a-In–Ga–Zn–O with cation ratio In:Ga:Zn = 3:1:1, O atom (bonded to 2 In and 1 Ga; 3.86 Å from the defect) at interstitial H (charge +1; as a hydroxyl; nearest metals In at 2.4 Å, Zn at 2.6 Å, In at 2.6 Å, In at 2.9 Å and Ga at 3.0 Å) by r²SCAN (remark: such values missed their lab check; a learned potential made the glass) → quadrupole coupling C_Q of ¹⁷O 4.31 MHz, field-gradient asymmetry η 0.85
surface reaction RuOF4_ads → RuOF3_ads + F_ads on Ru(0001) with 7.9 × 10¹⁴ cm⁻² of preadsorbed CO, 1.02 nm² cell by optB88-vdW//rev-vdW-DF2 (remark: the same calculation in rev-vdW-DF2 missed its lab check on clean surfaces' barriers) → activation barrier from the adsorbed reactant 0.35 eV, energy of the transition state relative to the gas-phase reactant -3.52 eV, energy of the transition state less that on the clean surface, both relative to the gas 0.93 eV
nitrogen vacancy with an added fluorine atom near the interface of Si3N4 deposited on the polar faces of Al0.25Ga0.75N, 3.9 Å into the Al0.25Ga0.75N from interface 1, the metal face, (0001), of Al0.25Ga0.75N against Si3N4 by HISS (remark: one site in one model; not checked against measurements) → passivation reaction energy (negative if exothermic) exchanging atoms with F2 molecules (Fermi level at mid-gap of Al0.25Ga0.75N) -4.55 eV, passivation reaction energy (negative if exothermic) from HF, releasing 1/2 H2 (Fermi level at mid-gap of Al0.25Ga0.75N) -1.51 eV
C [Fd-3m], W substitutional (W_C), charge 0, spin 1, about Td symmetry, nucleus: C with 4 C at 1.52 to 1.54 Å, 5.07 Å from the atom with the most spin, mean of 12 alike by HSE → principal ¹³C hyperfine value (smallest in size) 0.85 MHz, principal ¹³C hyperfine value (middle in size) 0.94 MHz, principal ¹³C hyperfine value (largest in size) 1.30 MHz, core-polarization part of the isotropic ¹³C hyperfine coupling 0.01 MHz
m-ZrO2, Zr-site Y next to O-site C (Y_Zr–C_O), charge 0, at a 3-fold site of O, C1 symmetry, local vibrational mode: the only one, mainly a stretch of O-C by HSE06 at r2SCAN's lattice (remark: its lab check passed, but had no case like this) → harmonic wavenumber 943 cm-1
reaction Hf(MeCp)2* → Hf(MeCp)* + (MeCp)* on Hf/N-terminated HfN(100) by RPBE//rev-vdW-DF2 (remark: this method puts whole depositions too far uphill) → reaction energy (each species adsorbed separately) -0.10 eV
gaseous AlCl2(iPr-amd), name: dichloro(N,N'-diisopropylacetamidinato)aluminium by G0W0@ωB97X-D3(BJ)//ωB97X-D3(BJ) (remark: not checked against measurements) → binding energy of occupied level 8 (counted from the highest, with levels of like energy grouped) 12.8 eV, binding energy of occupied level 9 (counted from the highest, with levels of like energy grouped) 12.9 eV, binding energy of occupied level 10 (counted from the highest, with levels of like energy grouped) 13.4 eV, binding energy of occupied level 11 (counted from the highest, with levels of like energy grouped) 14.0 eV, binding energy of occupied level 12 (counted from the highest, with levels of like energy grouped) 14.1 eV, binding energy of occupied level 13 (counted from the highest, with levels of like energy grouped) 14.7 eV
0.5 ML O(3-fold hollow)/Mo(110)-(2×1), surface Mo atom (bonded to 2 O and 10 Mo, and to O of the adsorbate; 1.0 Å below the adsorbate-free surface's top heavy atom) beside reacted Ti(OiPr)4 (split into C9H21O3Ti (on Mo and O) and C3H7O (on Mo)), coverage 0.55 per nm² by r2SCAN ΔSCF on r2SCAN+rVV10 geometries (remark: its lab check passed, but had no case like this; other products may be lower) → core-level Mo 3d5/2 binding energy (from the Fermi level, calibrated to one measured line) 228.38 eV, core-level Mo 3d5/2 binding-energy shift (relative to the substrate's own line) 0.48 eV, initial-state part of the Mo 3d5/2 shift (relative to the substrate's own line) 0.64 eV, final-state (screening) part of the Mo 3d5/2 shift (relative to the substrate's own line) -0.16 eV
rutile SnO2 [P42/mnm], Ir on Sn's site, charge +1, spin 1, about D2h symmetry by DD-PBE0 on HSE06 geometries → net spin on all the Ir atoms 1.22 electrons, net spin on all the O atoms 0.78 electrons, net spin on all the Sn atoms 0.00 electrons
bare MgO(100), ordered monolayer of the amine C18H39N (R-NH2 → RNH2*, R = octadecyl), 4.55 molecules per nm², 2 per cell by r2SCAN+rVV10 on rev-vdW-DF2 geometries (remark: this kind of calculation missed its lab check; such changes were mostly too negative) → change in work function on coating (the step in the vacuum level, with no band bending) -1.52 eV
a-In–Ga–Zn–O with cation ratio In:Ga:Zn = 1:2:1, O atom (bonded to 2 In and 1 Ga at 1.82 to 2.18 Å), defect-free, quenched sample 6 by r²SCAN (remark: such values missed their lab check; a learned potential made the glass) → quadrupole coupling C_Q of ¹⁷O 5.26 MHz, field-gradient asymmetry η 0.38
polar orthorhombic (Pca21) HfO2 with Lu on 6.25% of the cation sites and compensating vacancies on 1.56% of the O sites, (111) film at 0% biaxial strain, one quasi-random Hf30Lu2O63 cell, uniform polarization reversal with the polar and spacer layers swapping roles by r²SCAN (remark: the same calculation in r2SCAN+rVV10 missed its lab check; real films switch at far lower fields) → intrinsic coercive field from the path's steepest slope (forward) 14.9 MV/cm, intrinsic coercive field from the path's steepest slope (backward) 13.1 MV/cm
CoSi [P213], interstitial I diffusion, at rest I takes a site of Si and pushes that atom out by r2SCAN+rVV10 + harmonic transition-state theory on rescaled r2SCAN geometries and vibrations (remark: not checked against measurements; the small cell strains the interstitial, raising its energy; the small cell strains the saddle, raising its energy; one saddle of the network is mostly a move of host atoms, with an assumed prefactor; most of the impurity would be trapped at vacancies, so a measured diffusivity would be lower) → log10 of the diffusivity in m²/s (100 °C) -44.7, log10 of the diffusivity in m²/s (400 °C) -28.3, log10 of the diffusivity in m²/s (800 °C) -20.8, activation energy of diffusion (Arrhenius slope at 400 °C) 2.72 eV, log10 of the diffusion prefactor D0 in m²/s (400 °C) -8.0
SiH3SiH2SiH2 on Si-terminated C54 TiSi2(111) with preadsorbed C6H6 (1.7 nm⁻²), 1.82 nm² cell by optB88-vdW//rev-vdW-DF2 (remark: the same calculation in rev-vdW-DF2 missed its lab check on clean surfaces; an adsorbed state may be short-lived) → formation energy (against SiH4(g) and H2(g)) -0.85 eV
4H-SiC, Si-site Mg next to Si-site Al (Mg_Si–Al_Si), 4H polytype, charge -1, spin 1, on the hexagonal site of Si and the quasi-cubic site of Si, about Cs symmetry, nucleus: C with 3 Si at 1.86 to 1.87 Å and 1 Mg at 2.15 Å, 3.55 Å from the atom with the most spin by r2SCAN on HSE06 geometries (remark: in a test radical the isotropic part was over 25% off the all-electron value) → isotropic ¹³C hyperfine coupling a 36.6 MHz, axial ¹³C hyperfine coupling b (A∥ = a + 2b) 23.1 MHz
Al3YN4 [Cm], Al-site Pt (Pt_Al), an ordered alloy, on the 2a site with 4 N neighbours at a mean 1.95 Å, with the pure elements as reservoirs by r2SCAN with HSE06 band edges (remark: not checked against measurements) → formation energy with Fermi level in mid gap 6.04 eV, most stable charge with Fermi level in mid gap 0.00 e
Y2O3 in non-crystalline form, reaction Y-O + NH3 → Y-NH2 + H-O of one molecule with one Y-O bond, at one 2.21 Å bond picked as typical, with the attacked Y bonded to 6 O, and the leaving O to 4 Y at angles of 94°, 106° and 132° to the bond by r2SCAN+rVV10 (remark: barely checked against measurements; a learned potential made the glass; other bonds change too; probably about 0.2 eV too low, to judge by coupled cluster on molecules; the search is unsure in glasses with a metal; the highest of 2 saddles; the attacked bond doesn't fully break; includes a lasting rearrangement of the glass) → transition-state energy (relative to the free gas and the empty glass) 1.89 eV
reaction Al(CH3CH(CH2)CH3)2(Me-amd)* → Al(CH3CH(CH2)CH3)(Me-amd)* + CH3CH(CH2)CH3* on Al/Cu-terminated θ-CuAl2(101), Me-amd: N,N'-dimethylacetamidinate by rev-vdW-DF2 → Al-C distance in the transition state (breaking bond) 2.17 Å, magnitude of the transition state's imaginary frequency (rigid slab) 59 cm-1, net Bader charge on the adsorbate in the transition state -0.28 e, zero-point correction to the forward barrier 0.00 eV
single Cr adatom on clean RuAl(110) by r2SCAN+rVV10 (remark: this method missed its lab check on metal adatoms; the program warned about an electronic state; the slab's magnetism may be an artefact) → adsorption energy from the free atom (negative if bound) -3.114 eV
HfSiO4 [I41/amd], Si on Hf's site next to Y on Hf's site, charge -2, spin 1/2, about C1 symmetry, nucleus: Hf with 8 O at 2.03 to 2.31 Å, 3.45 Å from the atom with the most spin by r2SCAN on HSE06 geometries → net spin on the atom (in its Voronoi cell) 0.001 electrons
the reaction CH3CH2I* → CH2CH2I* + H* on Ir(111) precovered with 2.9 PF3 per nm², 1.03 nm² cell by rev-vdW-DF2 (remark: this method missed its lab check on clean surfaces' barriers) → activation barrier from the adsorbed reactant 1.06 eV, reverse activation barrier from the separately adsorbed products 0.98 eV, energy of the transition state less that on the clean surface, both relative to the gas 0.78 eV
OH-terminated α-cristobalite SiO2(101) with 4.9 OH nm⁻² as single silanols, reaction O-InEt2* + H2O → O-InEt(OH)* + C2H6 (co-reactant's ligand exchange; following O-H* + InEt3 → O-InEt2* + C2H6; the grafted In is bonded to one O and one OH of the surface), 1.63 nm² cell by HSE06-D3(BJ)//r2SCAN+rVV10 → lowest unoccupied level of the slab (after the step, with any gaseous product gone, relative to vacuum) -1.86 eV
the aqueous equilibrium [Mn(H2O)6]³⁺ + NO3⁻ ⇌ [Mn(HNO3)(OH)(H2O)4]²⁺ + H2O, ligand, in any protonation state: nitrate by ωB97M-V/SMD//B3LYP-D4 with no outer waters (remark: this method missed its lab check; the method's mean absolute error on like measurements is 9.3 log units) → log10 of the binding constant at 25 °C 4.2, standard Gibbs energy of reaction at 25 °C -24.2 kJ/mol
amorphous ternary oxide containing gallium and zinc in a mole ratio of 1 to 2, O atom (neighbours Ga at 1.83 Å (which has 4 O), Zn at 1.90 Å (3 O), Zn at 2.01 Å (4 O); 2.82 Å from the defect) at an O vacancy (charge 0; the missing O was bonded to 1 Ga and 3 Zn; nearest metals Zn at 1.5 Å, Ga at 1.7 Å, Zn at 2.0 Å, Zn at 3.1 Å and Zn at 3.2 Å), 1 eV broadening, energy scale calibrated to ZnO's measured peak by r2SCAN with a full core hole (remark: not checked against measurements; a learned potential made the glass) → peak cross-section of the O K-edge absorption (1st of 5 peaks) 0.95 Mb, peak cross-section of the O K-edge absorption (2nd of 5 peaks) 0.73 Mb, peak cross-section of the O K-edge absorption (3rd of 5 peaks) 0.61 Mb, peak cross-section of the O K-edge absorption (4th of 5 peaks) 0.47 Mb, peak cross-section of the O K-edge absorption (5th of 5 peaks) 0.46 Mb
gaseous Ga(C5Me5)Me2, name: dimethyl(pentamethylcyclopentadienyl)gallium by G0W0@ωB97X-D3(BJ)//ωB97X-D3(BJ) (remark: not checked against measurements) → binding energy of occupied level 2 (counted from the highest, with levels of like energy grouped) 9.6 eV, binding energy of occupied level 3 (counted from the highest, with levels of like energy grouped) 10.7 eV, binding energy of occupied level 4 (counted from the highest, with levels of like energy grouped) 11.4 eV, binding energy of occupied level 5 (counted from the highest, with levels of like energy grouped) 12.2 eV, binding energy of occupied level 6 (counted from the highest, with levels of like energy grouped) 13.3 eV, binding energy of occupied level 7 (counted from the highest, with levels of like energy grouped) 13.7 eV
a-In–Ga–Zn–O with cation ratio In:Ga:Zn = 1:3:6, O atom (bonded to 1 Ga and 3 Zn; 2.93 Å from the defect) at interstitial H (charge +1; as a hydroxyl; nearest metals Zn at 2.3 Å, Zn at 2.4 Å, Zn at 2.5 Å, Ga at 2.8 Å and Zn at 2.8 Å) by r²SCAN (remark: not checked against measurements; a learned potential made the glass; without the cell's charged background, about 0.2 eV higher per unit of positive charge; with the core hole its sign may differ) → initial-state O 1s binding-energy shift (relative to its element's mean in the defect-free film) 0.00 eV, initial-state O 1s binding-energy shift (relative to the same atom without the defect) 0.02 eV
Ge_3≡Ge• + O near the GeO2/Ge(001) interface, 1.4 Å into the Ge from interface 2 by HSE (remark: one site in one model; shallow levels aren't counted; a lower structure may be missing; the passivant also bonds to other atoms) → stable charge across the gap of Ge -1 e
reaction Si2H6* → 2 SiH3* on Si-terminated PtSi(011) (axes b < a < c) precovered with 5.1 F per nm², 1.58 nm² cell by harmonic transition-state theory on RPBE//rev-vdW-DF2 (remark: it may split as it lands; only an estimate, as no saddle converged; the reactant is unbound in this method, so this means little) → log10 of the forward rate constant in s⁻¹ (200 °C) -11.8, log10 of the forward rate constant in s⁻¹ (300 °C) -7.6, log10 of the forward rate constant in s⁻¹ (400 °C) -4.5
shorted metal-ferroelectric-metal structure of Pca2_1 HfO2(001) with Cr(110) as top and bottom electrodes, 8 cation planes thick, bcc Cr strained to fit the film, abrupt single-domain model, polarization counted from cubic fluorite by spin-polarized r2SCAN+rVV10 on geometries relaxed without spin (remark: the same calculation in HSE06 missed its lab check; the electrode is strained by up to 5.4%; sensitive to spin) → electron barrier (interface that the polarization points away from) 1.57 eV, electron barrier (interface that the polarization points toward) 1.67 eV, hole barrier (interface that the polarization points away from) 3.40 eV, hole barrier (interface that the polarization points toward) 3.30 eV
ζ-Nb2O5, Nb-site Bi (Bi_Nb) by DD-RSH-CAM (remark: spin-orbit coupling matters here, and is left out) → transition level above valence band (+1/0) 1.53 eV, transition level below conduction band (+1/0) 3.29 eV, transition level above valence band (0/-2) 2.79 eV, transition level below conduction band (0/-2) 2.03 eV
elementary step Si2Cl6* → SiCl2SiCl3* + Cl* on the Cl-precovered (8.1 per nm²) Si-terminated CoSi2(111) surface, 1.12 nm² cell by optB88-vdW//rev-vdW-DF2 (remark: the same calculation in rev-vdW-DF2 missed its lab check on clean surfaces' barriers; the saddle has no imaginary mode on a rigid slab; the surface itself rearranges; the layer rearranges into a higher form than its reference, and a lower one may exist; the saddle is mainly another motion than the bond's breaking) → energy of the transition state relative to the gas-phase reactant 3.20 eV, energy of the transition state less that on the clean surface, both relative to the gas 2.91 eV
rhombohedral YOF, Y-site Ba (Ba_Y), with the pure elements as reservoirs by rev-vdW-DF2 with HSE06 band edges (remark: not checked against measurements) → formation energy with Fermi level in mid gap 3.22 eV, most stable charge with Fermi level in mid gap -1 e